| Crystal | System | Functional | Remark | Quadrupole coupling C_Q of ⁷¹Ga [MHz] |
|---|---|---|---|---|
| a-InGaZnO$_4$ (cooling rate 3 K/ps) | Ga atom (bonded to 4 O; to 5 O without the defect; 2.10 Å from the defect) at an O vacancy (charge 0; the missing O was bonded to 2 Ga and 1 Zn; nearest metals Ga at 1.4 Å, Zn at 1.4 Å, Ga at 2.1 Å, Zn at 3.5 Å and Zn at 3.6 Å) | LAK on r2SCAN geometries | such values missed their lab check; a learned potential made the glass | -24.8 |